First-principles data

formula & space group & system & method & remark & result \\
\hline
Ge on Si's site near the interface of SiO2 on Si0.75Ge0.25(001) strained to Si & - & 3.0 Å into the amorphous SiO2 from interface 1, at a site bonded to 4 O, Fermi level at the VBM of Si0.75Ge0.25, against Ge and Si & HSE06 & one site in one model; not checked against measurements & formation energy, charge state 0 3.75 eV \\
amine-functionalized monoclinic HfO$_2$(001) bearing 3.8 bridging NH$_2$ and 3.8 bridging OH groups per square nanometer & - & F atom (bonded to 2 Hf of the surface) of reacted WF6 (split into F5H2NW (with NH2 from the slab, on Hf and O) and F (on Hf)), surface concentration Γ = 0.95 nm⁻² & HSE06 ΔSCF on r2SCAN+rVV10 geometries & its lab check passed, but had no case like this; the surface is metastable, as it has a lower form; other products may be lower & E$_B$(F 1s) (adsorbate-free surface E$_{vac}$ = 0, calibrated to one experimental line) 689.20 eV \\
CH$_3$-functionalized amorphous SiO$_2$ (4.1 Si-CH$_3$ per nm²) & - & one impact of a neutral 25 eV H atom, normal incidence, trajectory passing 0.98 Å from a H atom 1.2 Å above the top and 1.54 Å from a H atom 1.4 Å above the top, slab at 0 K, depth measured down from the host's highest atom, negative above it & r2SCAN molecular dynamics & one trajectory, not a mean; a learned potential made the glass & ΔE$_{pot}$ at 5.7 fs 1.41 eV; ΔE$_{pot}$ at 6.6 fs 1.01 eV; ΔE$_{pot}$ at 11.2 fs 0.33 eV; ΔE$_{pot}$ at 15.9 fs 3.68 eV; ΔE$_{pot}$ at 17.5 fs 10.68 eV; ΔE$_{pot}$ at 19.3 fs 4.86 eV \\
a-Ga-Zn-O (cation ratio Ga:Zn = 2:1) & - & O atom (neighbours Ga at 1.83 Å (which has 4 O), Ga at 1.87 Å (4 O), Zn at 1.97 Å (4 O); 2.84 Å from the defect) at an O vacancy holding one H (charge +1; as H on metal; the missing O was bonded to 3 Ga; nearest metals Ga at 1.8 Å, Ga at 1.9 Å, Ga at 2.9 Å, Ga at 3.5 Å and Zn at 3.5 Å) & r2SCAN & not checked against measurements; a learned potential made the glass; without the cell's charged background, about 0.2 eV higher per unit of positive charge; with the core hole its sign may differ & initial-state ΔBE(O 1s) vs. the O mean in the defect-free film 0.48 eV; initial-state contribution to the O 1s binding energy shift, referenced to the same atom with no defect present 0.48 eV \\
o-phase Hf$_{0.5}$Zr$_{0.5}$O$_2$(100) on an amorphous SiO$_2$ layer & - & O atom (bonded to 1 H at 0.96 Å and 1 Si at 1.65 Å with an angle of 115°; bonded to the added H; 1.3 Å into the amorphous SiO2 from the interface) at interstitial H (charge +1; 2.1 Å into the amorphous SiO2 from the interface) in a stack & r2SCAN ΔSCF on HSE06 geometries & atoms' shifts narrowly missed their lab check; one small model of the interface; the alloy is an ordered stand-in & O 1s CLS vs. the same atom with the defect absent 2.50 eV \\
clean (111) surface of platinum & - & Si atom (in SiH; bonded to H, and to 3 Pt of the surface) of reacted SiH2I2 (split into SiH (on Pt), H (on Pt) and 2 × I (on Pt)), surface concentration Γ = 0.94 nm⁻² & r2SCAN on r2SCAN+rVV10 geometries & other products may be lower & ground-state QTAIM charge of Si 2.11 e; Si Bader charge (core-hole state, incl. hole charge) 0.76 e; increase in the adsorbate's Bader electron population with the core hole (an overestimate of the charge transfer) 2.03 \\
Ag & Fm-3m & Nb on Ag's site at the intrinsic stacking fault on (111) & r2SCAN & not checked against measurements & segregation energy at the site closest to the fault plane (negative = bound) 0.046 eV; segregation energy at the lowest-energy site near the fault (negative = bound) 0.005 eV \\
HfZrO4 & P-1 & interstitial Cr, an ordered alloy & r2SCAN & a lower state may be missing & unpaired electron count at charge +5 1; unpaired electron count at charge +4 2; unpaired electron count at charge +3 3; unpaired electron count at charge +2 4; unpaired electron count at charge +1 3; unpaired electron count at charge -3 1 \\
CuCl surface with (110) orientation & - & ligand transfer Cl* + Al(CH3)3 → CH3* + AlCl(CH3)2, which hands CH3 to a top Cu atom (originally bonded to 3 Cl), lateral cell area of 1.60 nm² & ωB97M-V//r2SCAN+rVV10 & not checked against measurements; the whole slab distorted, so it may not be the real surface & adsorption energy before reaction (negative if bound) -0.71 eV; ΔE$_{rxn}$ (separated reactants → separated products, lowest-energy surface configuration found) -0.05 eV \\
TiSi$_2$ & Cmcm & Pd diffusion via vacancies, Ti-site substitution plus Ti vacancy, a < c < b cell convention, element-rich limits at the elemental phases or spontaneous vacancy onset, ignoring other compounds & RPBE on r2SCAN geometries & the same calculation in r2SCAN missed its lab check; diffusion in real samples may be far faster & diffusion activation energy at the equilibrium vacancy concentration under Ti-rich conditions 6.04 eV; diffusion activation energy at the equilibrium vacancy concentration under Si-rich conditions 4.66 eV \\
the reactant complex of the gas-phase protolysis Co(acac)2 + (CH3)2NNH2 → Co(CH3N(CH3)NH)(acac) + Hacac & - & quartet; Hacac: acetylacetone (enol), acac: acetylacetonate & PBE0-D3(BJ)//ωB97X-D3(BJ) & not checked against measurements & H$_{rel}$ (298 K, separated reactants as zero) -48.9 kJ mol⁻¹ \\
decomposition of Si$_2$Cl$_6$* to SiCl$_2$SiCl$_3$* + Cl* over Ni/Si-terminated NiSi(111) in the presence of coadsorbed CO (6.9 nm⁻²) & - & simulation cell of 1.16 nm² in the surface plane & RPBE//rev-vdW-DF2 & the surface itself rearranges; the barrier may be too low, as DFT didn't follow the whole path & E$_{TS}$ − E(gas-phase reactant) 2.21 eV \\
Ga3AlP4 & P-43m & Ni on Al's site, an ordered alloy & r2SCAN with HSE06 band edges & less sure for a partly filled d or f shell; this method missed its lab check & (0/-1) charge transition level above the VBM 0.90 eV; (0/-1) charge transition level below the CBM 1.38 eV; (-1/-2) charge transition level above the VBM 1.62 eV; (-1/-2) charge transition level below the CBM 0.67 eV \\
O on C's site near the interface of nitrided SiO2 on the polar faces of 4H-SiC & - & depth 6.8 Å into 4H-SiC measured from interface 1, the (0001) Si face of 4H-SiC facing nitrided SiO$_2$ & r2SCAN & one site in one model; shallow levels aren't counted & equilibrium charge state for E$_F$ = E$_{VBM}$ of 4H-SiC 2 e; equilibrium charge state at E$_F$ = E$_C$ in 4H-SiC 0.00 e \\
a-In-Zn-O (cation ratio In:Zn = 1:2) & - & O atom (bonded to 2 In and 2 Zn; 3.86 Å from the defect) at interstitial H (charge +1; as a hydroxyl; nearest metals Zn at 2.4 Å, Zn at 2.4 Å, Zn at 2.5 Å, Zn at 2.6 Å and In at 2.6 Å) & LAK on r2SCAN geometries & such values missed their lab check; a learned potential made the glass & nuclear quadrupole coupling constant C_Q of ¹⁷O 2.24 MHz \\
GaN & - & $\mathrm{Be_{i}}$-$\mathrm{Sc_{Ga}}$ complex, charge +2, Cs symmetry, atom: the defect's Be, with 3 N and 5 Ga as neighbours & r2SCAN & - & highest single-atom vibrational wavenumber with all other atoms frozen 803 cm⁻¹; Einstein-oscillator wavenumber ν̃_E for one atom vibrating along its second-stiffest axis in an otherwise rigid lattice 721 cm⁻¹; lowest principal Einstein frequency of the atom with the rest of the lattice held fixed 507 cm⁻¹ \\